Computed values

With r2SCAN+rVV10, we obtain for gallium bismuthide in P4/nmm, #129 a formation energy from the elements of 0.08 eV per atom.

Calculations on BiGe<sub>4</sub>Te<sub>5</sub> in Immm, #71 with r2SCAN+rVV10 yield a formation energy from the elements of 0.00 eV per atom.

Calculations on a random alloy of Nb0.25Cr0.75B2 in P6/mmm with r2SCAN yield a formation energy from the elements of -0.43 eV per atom.

With r2SCAN+rVV10, we obtain for a random solid solution of (Bi<sub>0.875</sub>As<sub>0.125</sub>)<sub>2</sub>S<sub>3</sub> in Pnma, #62 a formation energy from the elements of -0.41 eV per atom.